[r2SCAN+rVV10] Ba2La2Bi3 in I213: net moment = 0.14 μB/atom
[PBEsol] As6Cr7FeS2Ti2 in P-1 (remark: the magnetic order is undecided): net moment = 0.09 μB/atom